Simulation summary

PET-OMat-S (machine-learned potential) run on ordered Mg2Zn1.5Hg0.5La (Amm2) finished: volume = 24 Å³/atom
optB88-vdW run on L12 YAl3 (Pm-3m) finished: volume = 20 Å³/atom
LDA run on InMgZr2 (Cmmm) finished: volume = 21 Å³/atom
TM run on AcCs2LaS4 (P2/m) finished: volume = 33 Å³/atom